GaSb (space group F-43m), under a constant hydrostatic pressure of 8 GPa, in shear on (111) along [11-2], other stresses relaxed, stress and strain counted from the hydrostatic state by DFT (PBEsol) => true stress in shear at 1.4% strain 0.36 GPa, true stress in shear at 3.5% strain 0.86 GPa, true stress in shear at 7% strain 1.56 GPa, true stress in shear at 10.5% strain 2.05 GPa, true stress in shear at 14% strain 2.32 GPa, true stress in shear at 17.5% strain 2.34 GPa
TaAl3 (space group I4/mmm), D022 structure, under a constant hydrostatic tension of 2 GPa, in shear on (001) along [010], other stresses relaxed, stress and strain counted from the hydrostatic state by RPBE (remark: past the first instability in r2SCAN) => true stress in shear at 21% strain 13.8 GPa, true stress in shear at 24.5% strain 14.5 GPa, true stress in shear at 28% strain 14.9 GPa, true stress in shear at 31.5% strain 14.9 GPa
vanadium trialuminide (space group I4/mmm), D0₂₂, (001)[010] shear, other stress components relaxed by DFT (PBEsol) (remark: past the first instability in r2SCAN) => true stress in shear at 24.5% strain 17.4 GPa, true stress in shear at 26.3% strain 17.5 GPa, true stress in shear at 28% strain 17.4 GPa, true stress in shear at 28.9% strain 17.0 GPa
HfS2 (space group P-3m1), 1T polytype, in shear on (0001) along [-1100], other stresses relaxed by r2SCAN+rVV10 (remark: the indices depend on the axes' setting, which may be turned 180° about c from the usual one) => true stress in shear at 1.4% strain 0.15 GPa, true stress in shear at 3.5% strain 0.38 GPa, true stress in shear at 7% strain 0.72 GPa, true stress in shear at 10.5% strain 0.90 GPa, true stress in shear at 12.2% strain 0.91 GPa, true stress in shear at 14% strain 0.90 GPa
cobalt aluminide (space group Pm-3m), pure shear stress on the (112) plane in the [-1-11] direction by DFT (PBEsol) => true stress in shear at 1.4% strain 1.28 GPa, true stress in shear at 3.5% strain 2.98 GPa, true stress in shear at 7% strain 5.33 GPa, true stress in shear at 10.5% strain 7.35 GPa, true stress in shear at 14% strain 9.07 GPa, true stress in shear at 17.5% strain 10.2 GPa
zirconia (space group Pca21), polar orthorhombic, axes b < c < a, shear on the (001) plane along [010], other stress components relaxed by DFT (PBEsol) => true stress in shear at 9.6% strain 7.09 GPa, true stress in shear at 10.1% strain 7.04 GPa, true stress in shear at 10.5% strain 0.82 GPa
platinum dialuminide (space group Fm-3m), fluorite structure, (111)[-1-12] shear, other stress components relaxed by RPBE (remark: past the first instability in r2SCAN) => true stress in shear at 10.5% strain 2.26 GPa, true stress in shear at 12.1% strain 2.33 GPa, true stress in shear at 13% strain 2.31 GPa, true stress in shear at 14% strain 2.23 GPa, true stress in shear at 17.5% strain 1.33 GPa
ruthenium monosilicide (space group Pm-3m), pure shear stress on the (001) plane in the [100] direction by DFT (PBEsol) => true stress in shear at 1.4% strain 1.10 GPa, true stress in shear at 3.5% strain 3.00 GPa, true stress in shear at 7% strain 6.69 GPa, true stress in shear at 10.5% strain 10.6 GPa